[vdW-DF-C09] CsSnSb (P63mc): Debye temperature from elastic constants = 158.4 K
[DFT-PBEsol] Cr2CdC (R3m), on the lattice of Cr2AlC: Debye temperature from elastic constants = 603.6 K
[DFT-PBEsol] La2YBiTe2 (Imm2): Debye temperature from elastic constants = 207.9 K
[DFT-PBEsol] La4NbAs2Te (P2/m): Debye temperature from elastic constants = 211.6 K
[DFT-PBEsol] BTi (Pnma): Debye temperature from elastic constants = 979.7 K [lab value: Debye temperature 662 K (calorimetric, traces of TiB2, low-temperature specific heat)]
[DFT-PBEsol] Ba2BiCl (R-3m): Debye temperature from elastic constants = 144.9 K
[hybrid DFT (HSE06)] PtTi3 (Cmcm) (remark: doubtful: it relaxed to a cell whose proportions differ from the given one's by over 8%): Debye temperature from elastic constants = 268.0 K
[DFT (r2SCAN)] AgBaGaPd (R3m): Debye temperature from elastic constants = 187.7 K